Simulation summary

Formula & Space group & Case & Functional & Remark & Result \\
\hline
monoclinic WMoS3Te & Cm, no. 8 & sheet, 2L & DFT (LDA) & doubtful & ionization potential 6.05 eV \\
monoclinic Sc2In3GaN6(100) surface & C2/m, no. 12 & film thickness 4.8 Å & DFT (PBEsol) & doubtful & work function 4.01 eV \\
MoSi2-type Au2Al(100) surface & - & film thickness 8.3 Å & MACE-MPA-0 (machine-learned potential) & - & surface energy 1.07 J/m2 \\
Ti6CSb2 & P-62m & Si substituting for C, 1 in 6 & SOGGA & doubtful: it includes the strain energy of another functional's geometry & substitution energy -1.14 eV \\